DFT results

GGA-PBEsol gives SnMn3N [Cmcm] a DOS within ~0.2 eV of E_F of 0.832 states/eV per atom, a spin polarisation near the Fermi level of -39.62 %, a Hill shear modulus of 47.36 GPa, a VRH Young's modulus of 128.9 GPa, a largest atomic spin magnetic moment of 2.307 Bohr magnetons and a Poisson's ratio (Voigt–Reuss–Hill average) of 0.361. In experiments on SnMn3N (T1 tetragonal (c/a > 1)), the ordered moment is 3.5 μB (for Mn, Mn(III) site, approximate, preliminary data, neutron diffraction).

WC gives PbCu2S2Te [Imm2] (remark: doubtful: it includes the strain energy of another functional's geometry) an enthalpy of formation of -0.17 eV per atom.

GGA-PBEsol gives SnAu5 [R32] ((0001) biaxial strain, ε = -1.5%) (remark: doubtful: the k-mesh, or the interpolation on it, may be too coarse) a DOS within ~0.2 eV of E_F of 0.255 states/eV per atom and a strain-induced change in total energy of 5.454 meV/atom.

SevenNet-0 (machine-learned potential) gives Co3Ru3TiTa [P-4m2] (remark: without LO-TO splitting) a highest optical phonon frequency at Γ of 209 cm⁻¹.